Simulation summary

Li$_3$As (trilithium arsenide) (space group Pm$\bar{3}$m, #221), (111) face, thickness t = 9.1 Å | RPBE (remark: doubtful: it includes the strain energy of another functional's geometry) | E$_{surf}$ 0.4 J m-2
TaCu (space group P$\bar{6}$m2, #187), (11$\bar{2}$0) face, thickness t = 5.6 Å | EAM (force field) | E$_{surf}$ 2.1 J m-2
ordered Hf$_{0.5}$Zr$_{0.5}$N (space group P4/mmm, #123), (110) face, thickness t = 9.1 Å | DFT (PBEsol) (remark: doubtful: it includes the strain energy of another functional's geometry) | E$_{surf}$ 1.7 J m-2
Cd4HgS5 (space group R3m), (11-20) surface, 8.3 Å film | Stillinger-Weber (force field) | E$_{surf}$ 0.9 J m-2
L12 TiPt3 (space group Pm-3m), (111) surface, 13.5 Å film | optB88-vdW (remark: doubtful: it includes the strain energy of another functional's geometry) | E$_{surf}$ 2.0 J m-2
ZrSi2-type hafnium disilicide, (001) face, thickness t = 9.1 Å | WC (remark: doubtful: it includes the strain energy of another functional's geometry) | E$_{surf}$ 1.7 J m-2
monoclinic InGaO$_3$, (100) face, thickness t = 19.0 Å | SCAN (remark: doubtful: it includes the strain energy of another functional's geometry) | E$_{surf}$ 0.6 J m-2
SiC (carborundum) (space group P3m1, #156), (11$\bar{2}$0) face, thickness t = 9.3 Å | PET-MAD-S 1.6 (machine-learned potential) | E$_{surf}$ 2.9 J m-2; vs lab value: SiC (phase not stated): mean surface energy 2.8 J/m² (ceramic)
ordered SrZr$_{0.5}$Ti$_{0.5}$O$_3$ (space group I4/m, #87), (100) face, thickness t = 5.6 Å | PET-MAD-S 1.6+D3(BJ) (machine-learned potential) | E$_{surf}$ 1.3 J m-2
D022-TiGa$_3$ (space group I4/mmm, #139), (100) face, thickness t = 3.8 Å | MACE-MPA-0 (machine-learned potential) | E$_{surf}$ 1.2 J m-2
TlPb (space group R-3m), (11-20) surface, 10.3 Å film | SevenNet-0 (machine-learned potential) | E$_{surf}$ 0.2 J m-2
Y$_2$AlSnGe$_2$ (space group C2/m, #12), (100) face, thickness t = 10.4 Å | DFT (PBE) | E$_{surf}$ 1.1 J m-2
face-centered cubic metallic silver, (111) face, thickness t = 12.0 Å | PET-OMAD-S (machine-learned potential) | E$_{surf}$ 1.0 J m-2; vs lab value: Ag (Fm-3m): mean surface energy 1.13 J/m² (solid-vapor interface)
ordered SnSi$_{1.5}$Ge$_{0.5}$C$_2$ (space group P3m1, #156), (11$\bar{2}$0) face, thickness t = 6.9 Å | r2SCAN meta-GGA (remark: doubtful: it includes the strain energy of another functional's geometry) | E$_{surf}$ 1.3 J m-2
beta-cobalt metal, (001) face, thickness t = 8.8 Å | vdW-DF-cx (remark: doubtful: it includes the strain energy of another functional's geometry) | E$_{surf}$ 3.3 J m-2; vs lab value: Co (Fm-3m): mean surface energy 1.95 J/m² (solid-vapour, near melting point)
TiRh (space group R$\bar{3}$m, #166), (11$\bar{2}$0) face, thickness t = 7.3 Å | AM05 | E$_{surf}$ 2.2 J m-2
Pd2GeSi (space group Pmn21), (100) surface, 5.2 Å film | PET-OMAD-S (machine-learned potential) | E$_{surf}$ 1.4 J m-2
L11 NiCu (space group R$\bar{3}$m, #166), (11$\bar{2}$0) face, thickness t = 8.8 Å | SevenNet-0 (machine-learned potential) | E$_{surf}$ 1.7 J m-2
CuP$_2$ (copper diphosphide) (space group P2$_1$/c, #14), (110) face, thickness t = 3.5 Å | PET-OMAD-S+D3(BJ) (machine-learned potential) | E$_{surf}$ 1.2 J m-2
Bi$_2$NbVO$_8$ (space group I$\bar{4}$m2, #119), (100) face, thickness t = 3.7 Å | PET-MAD-S 1.6+D3(BJ) (machine-learned potential) | E$_{surf}$ 0.6 J m-2
ZnSiO$_3$ (zinc metasilicate) (space group C2/m, #12), (100) face, thickness t = 11.8 Å | DFT (PBE) | E$_{surf}$ 1.6 J m-2
ordered CdS$_{0.5}$Se$_{0.5}$ (space group P4/mmm, #123), (110) face, thickness t = 5.5 Å | DFT (PBEsol) | E$_{surf}$ 0.3 J m-2
D022 TaGa$_3$, (100) face, thickness t = 3.8 Å | PET-OMat-S (machine-learned potential) | E$_{surf}$ 1.4 J m-2
ordered Si$_{0.5}$Ge$_{0.25}$Sn$_{0.25}$ (space group Cm, #8), (010) face, thickness t = 7.7 Å | DFT (PBEsol) | E$_{surf}$ 0.8 J m-2